Q: What does r²SCAN+rVV10 shifted to the HSE06 gap give for C12H10Eu2O16 (P-1, triclinic)?
A: The refractive index at long wavelengths is 1.72, the electronic permittivity is 2.96, the refractive index at 589 nm is 1.78, the birefringence at long wavelengths is 0.228, the birefringence at 589 nm is 0.285 and the Abbe number is 10.

Task: estimate the r²SCAN+rVV10 shifted to the HSE06 gap result for Cl5CsMgTl2 (Immm, orthorhombic).
Answer: refractive index at long wavelengths 1.84, electronic permittivity 3.40, refractive index at 589 nm 1.89, birefringence at long wavelengths 0.051, birefringence at 589 nm 0.057 and Abbe number 28